Simulation summary

Calculations on Tl3BiPo in P21/m with r²SCAN+rVV10 yield an imaginary part of the interband dielectric function at 3 eV of 19 and an imaginary part of the interband dielectric function at 5 eV of 4.4.
With DFT-r2SCAN, we obtain for Au₄Ta in I4/mmm a rigidity modulus of 35.5 GPa, a tensile modulus of 99.4 GPa, a Poisson ratio of 0.40, a density ρ of 18.4 g/cc, a bulk modulus (K) of 169 GPa and an elastic anisotropy index Aᵁ of 0.51.
With DFT-r2SCAN, we obtain for Rh₃NbMg₂ in P3̄m1 an imaginary part of the interband dielectric function at 0.5 eV of 88, an imaginary part of the interband dielectric function at 0.75 eV of 67, an imaginary part of the interband dielectric function at 1 eV of 43, an imaginary part of the interband dielectric function at 1.25 eV of 30, an imaginary part of the interband dielectric function at 1.5 eV of 25 and an imaginary part of the interband dielectric function at 2 eV of 21.
Calculations on VMgKF₆ in Imma with r²SCAN+U shifted to the HSE06 gap yield a direct optical absorption onset E_onset at 1 μm⁻¹ of 6.37 eV, a calculated absorption onset relative to the band gap of 2.62 eV, a direct optical absorption onset E_onset at 10 μm⁻¹ of 6.42 eV, an optical absorption coefficient for vertical transitions at a wavelength of 589 nm of 0.00 per μm and a theoretical maximum power conversion efficiency of a 0.5 μm thick solar cell from direct absorption of 0.0 %.
With r²SCAN+U+rVV10, we obtain for MnCO₇S in P2₁/m an E above hull of 111 meV per atom and a density ρ of 2.97 g/cc.
With DFT-r2SCAN, we obtain for N₃H₁₂Ga₂P₃O₁₂ in C2/c a m_e* at 10° from the ab-plane normal of 0.46 m_e, an electron effective mass along [010] of 0.48 m_e and an electron effective mass at 10° from the a axis of 0.53 m_e.
Calculations on ZnVSi2O6 in C2/c with DFT-HSE06 yield a calculated smallest direct gap of 2.57 eV.
Calculations on GaRhGe in Ima2 with DFT-r2SCAN yield a main component V_zz of the EFG tensor at Ge of -5.30 ×10²¹ V/m², a Ge quadrupolar asymmetry parameter η_Q of 0.87, a Ge quadrupolar coupling magnitude of 25.1 MHz and a Ge NQR frequency ν_NQR (highest line) of 3.92 MHz.